Simulation summary

At the r2SCAN+rVV10 level, ordered Mg₀.₅Cd₀.₅Se in Cm shows a stiffness coefficient c44 of 14.4 GPa, a stiffness coefficient c55 of 17.6 GPa, a stiffness coefficient c66 of 13.6 GPa, a stiffness coefficient c15 of 5.0 GPa, a stiffness coefficient c25 of -2.4 GPa and a stiffness coefficient c35 of -1.1 GPa. At the r2SCAN+U level, NiMoO₄ in P2₁/c shows a stiffness coefficient c11 of 117 GPa, a stiffness coefficient c12 of 62.8 GPa, a stiffness coefficient c13 of 56.5 GPa, a stiffness coefficient c22 of 157 GPa, a stiffness coefficient c23 of 59.1 GPa and a stiffness coefficient c33 of 195 GPa. At the r2SCAN+rVV10 level, K₂CuTaS₄ in Fddd shows an electric field gradient (EFG) V_zz at sulfur nuclei of 4.65 ×10²¹ V/m², an EFG asymmetry (S) of 0.13, an absolute value of eQV_zz/h at the sulfur nucleus of 7.81 MHz and a highest S NQR frequency of 3.92 MHz. According to r2SCAN+rVV10, Rb2K2ZnAs2 in R-3m has an electron mass m* in the basal (ab) plane of 0.28 m_0 and a c-axis electron effective mass of 0.24 m_0.